First-principles data

When Mg at the Si position in Si2ON2 [Cmc21, orthorhombic] is calculated with DD-RSH-CAM, the PL FWHM (300 K, electron capture, initial charge -1) is 0.85 eV. We ran DD-RSH-CAM on Pd at the Y position in C-type Y2O3 (8a site, CN = 6 (O), d_avg = 2.28 Å) (remark: a charge may not be stable) and found that its PL FWHM (300 K, electron capture, initial charge 0) is 0.85 eV. We ran DD-RSH-CAM on vanadium at the Si position in 4H-SiC (2a site, CN = 4 (C), d_avg = 1.88 Å) (remark: this method missed its lab check on levels) and found that its PL band width W(300 K) for hole capture by the -1 state is 0.47 eV. We ran hybrid DFT (HSE06) on Si at the P position in InP (remark: not checked against measurements) and found that its PL FWHM (300 K, electron capture, initial charge 0) is 0.24 eV.